Calculated properties

* unpassivated germanium (100) in the p(2×2) tilted-dimer structure, surface Ge atom (bonded to 3 Ge, and to I of the adsorbate; 0.7 Å below the adsorbate-free surface's top heavy atom; one of 4 alike) beside reacted SiI4 (split into I2Si (on Ge) and 2 × I (on Ge)), coverage 0.78 per nm²: r2SCAN on r2SCAN+rVV10 geometries (remark: other products may be lower) ground-state partial charge on Ge from Bader analysis 0.14 e, final-state Bader charge of Ge, including the core-hole charge -0.15 e, initial-state Ge 3d5/2 CLS range over like atoms (max − min) 0.17 eV